DFT results

compound & space group & system & functional & remark & result \\
\hline
orthorhombic Ca$_{2}$Zn$_{4}$AlGa$_{3}$ & C222, #21 & - & optB86b-vdW & - & electronic density of states near the Fermi level (within about 0.2 eV) 0.328 states/eV per atom \\
Li3PdGa3Sn2 & P-62m & - & PBEsol & doubtful & electronic density of states near the Fermi level (within about 0.2 eV) 0.331 states/eV per atom \\
tetragonal Nb$_{4}$N$_{3}$ & - & +1.5% [110] uniaxial strain, lateral dimensions fixed & optPBE-vdW & - & electronic density of states near the Fermi level (within about 0.2 eV) 0.413 states/eV per atom \\
hexagonal AuSbO$_{2}$ & P6$_{3}$/mmc, #194 & - & PBEsol & - & electronic density of states near the Fermi level (within about 0.2 eV) 0.108 states/eV per atom \\
Mo3Co2NiSi3 & P3m1 & +2% uniaxial strain along [1-100] & r2SCAN+rVV10 & - & electronic density of states near the Fermi level (within about 0.2 eV) 0.512 states/eV per atom; E$_{strained}$ − E$_{unstrained}$ 1.516 meV per atom; uniaxial stress (tension positive) 1.932 GPa \\
hexagonal SrNbB$_{4}$ & P6/mmm, #191 & - & TM & - & electronic density of states near the Fermi level (within about 0.2 eV) 0.302 states/eV per atom \\
D022 VAl$_{3}$ & - & - & PBEsol & - & electronic density of states near the Fermi level (within about 0.2 eV) 0.252 states/eV per atom; mean Fermi speed 2.004 10⁵ m/s \\
monoclinic NiLi$_{2}$CuO$_{4}$ & P2/m, #10 & - & PBEsol & - & electronic density of states near the Fermi level (within about 0.2 eV) 0.534 states/eV per atom; spin polarization P close to the Fermi level 2.67 %; highest spin magnetic moment among all atomic sites 0.734 Bohr magnetons \\
tetragonal Ta$_{5}$AgIn$_{4}$ & P4/mmm, #123 & under an applied pressure of 16 GPa & r2SCAN & - & electronic density of states near the Fermi level (within about 0.2 eV) 0.483 states/eV per atom \\
rhombohedral PbCoC$_{2}$O$_{6}$ & R$\bar{3}$m, #166 & - & optB88-vdW & - & electronic density of states near the Fermi level (within about 0.2 eV) 0.469 states/eV per atom; spin polarization P close to the Fermi level -100 %; highest spin magnetic moment among all atomic sites 2.538 Bohr magnetons \\
trigonal V$_{2}$RhS$_{4}$Se$_{2}$ & P3m1, #156 & - & rMS-RPBEl & - & electronic density of states near the Fermi level (within about 0.2 eV) 0.395 states/eV per atom; spin polarization P close to the Fermi level -41.60 %; highest spin magnetic moment among all atomic sites 0.965 Bohr magnetons \\
Ta2Nb2CN3 & Cm & - & HSE06 & - & electronic density of states near the Fermi level (within about 0.2 eV) 0.254 states/eV per atom \\
cubic BaSrTiRuO$_{6}$ & F$\bar{4}$3m, #216 & - & r2SCAN+D3(BJ) & - & electronic density of states near the Fermi level (within about 0.2 eV) 0.212 states/eV per atom; spin polarization P close to the Fermi level -100 %; highest spin magnetic moment among all atomic sites 1.244 Bohr magnetons \\
SrCd2Bi2 & P-3m1 & - & r2SCAN & - & electronic density of states near the Fermi level (within about 0.2 eV) 0.048 states/eV per atom; Voigt–Reuss–Hill shear modulus 15.65 GPa; Young's modulus (Voigt–Reuss–Hill average) 41.18 GPa; C$_{11}$ 69.00 GPa; C$_{12}$ 27.25 GPa; C$_{13}$ 21.55 GPa \\
tetragonal In$_{2}$AlP$_{3}$ & I4/mmm, #139 & constrained to the In$_{2}$AlAs$_{3}$ lattice & PBEsol & - & electronic density of states near the Fermi level (within about 0.2 eV) 0.527 states/eV per atom \\
tetragonal Nb$_{2}$Ga & I4/mmm, #139 & - & MS0 & - & electronic density of states near the Fermi level (within about 0.2 eV) 0.956 states/eV per atom; mean Fermi speed 2.787 10⁵ m/s \\
Ta4VTi5 & P4/mmm & on the lattice of Ta4VMn5 & r2SCAN+rVV10 & - & electronic density of states near the Fermi level (within about 0.2 eV) 1.409 states/eV per atom \\
cubic PtIn$_{4}$ & Im$\bar{3}$m, #229 & - & PBEsol+SOC & doubtful & electronic density of states near the Fermi level (within about 0.2 eV) 0.570 states/eV per atom \\
rhombohedral La$_{2}$PtNi$_{3}$ & R$\bar{3}$m, #166 & constrained to the Ca$_{2}$PtNi$_{3}$ lattice & r2SCAN+rVV10 & - & electronic density of states near the Fermi level (within about 0.2 eV) 0.542 states/eV per atom \\
rhombohedral AlGa & R$\bar{3}$m, #166 & - & GW (G₀W₀@PBE) & - & electronic density of states near the Fermi level (within about 0.2 eV) 0.375 states/eV per atom; mean Fermi speed 14.58 10⁵ m/s \\
trigonal Ge$_{2}$HgS$_{2}$Te & P$\bar{3}$m1, #164 & under an applied pressure of 3 GPa & LDA (VWN) & - & electronic density of states near the Fermi level (within about 0.2 eV) 0.208 states/eV per atom \\
Ta7Pd & Pm-3 & - & r2SCAN+rVV10 & - & electronic density of states near the Fermi level (within about 0.2 eV) 1.057 states/eV per atom \\
hexagonal UPtSn & P$\bar{6}$2m, #189 & [1$\bar{1}$00] axis strained uniaxially by +0.5% & PBEsol & - & electronic density of states near the Fermi level (within about 0.2 eV) 2.431 states/eV per atom; spin polarization P close to the Fermi level 72.67 %; highest spin magnetic moment among all atomic sites 2.217 Bohr magnetons; E$_{strained}$ − E$_{unstrained}$ 0.216 meV per atom; uniaxial stress (tension positive) 0.366 GPa \\
tetragonal In$_{2}$AsP & P4/mmm, #123 & - & r2SCAN & - & electronic density of states near the Fermi level (within about 0.2 eV) 0.556 states/eV per atom \\
orthorhombic WNbPt$_{2}$ & Cmmm, #65 & - & BLYP & - & electronic density of states near the Fermi level (within about 0.2 eV) 0.812 states/eV per atom; mean Fermi speed 3.908 10⁵ m/s \\
ReFe & C2/m & on the lattice of MnFe & PBEsol & - & electronic density of states near the Fermi level (within about 0.2 eV) 0.753 states/eV per atom; mean Fermi speed 4.558 10⁵ m/s \\
TaPt & Pm-3m & - & LDA & - & electronic density of states near the Fermi level (within about 0.2 eV) 1.322 states/eV per atom; mean Fermi speed 4.676 10⁵ m/s \\
tetragonal Ag$_{4}$Si$_{3}$ & I4mm, #107 & constrained to the Ag$_{4}$Al$_{3}$ lattice & r2SCAN & doubtful & electronic density of states near the Fermi level (within about 0.2 eV) 0.364 states/eV per atom \\
PtAuIn3 & P2/m & - & SCAN & - & electronic density of states near the Fermi level (within about 0.2 eV) 0.286 states/eV per atom \\
cubic Zn$_{6}$NSbBi$_{2}$ & Fm$\bar{3}$m, #225 & - & PBEsol & doubtful & electronic density of states near the Fermi level (within about 0.2 eV) 0.471 states/eV per atom \\
triclinic CdSnGePAs & P1, #1 & - & LDA & - & electronic density of states near the Fermi level (within about 0.2 eV) 0.094 states/eV per atom; Voigt–Reuss–Hill shear modulus 28.59 GPa; Young's modulus (Voigt–Reuss–Hill average) 74.42 GPa; ν$_{VRH}$ 0.302; longitudinal wave speed c$_{L}$ in a polycrystal 4.121 km s⁻¹; isotropic aggregate V$_{S}$ 2.196 km s⁻¹ \\
orthorhombic PtPd$_{7}$ & Cmmm, #65 & [001] axis strained uniaxially by -1.5% & PBEsol & - & electronic density of states near the Fermi level (within about 0.2 eV) 2.089 states/eV per atom; E$_{strained}$ − E$_{unstrained}$ 1.090 meV per atom; uniaxial stress (tension positive) -1.362 GPa \\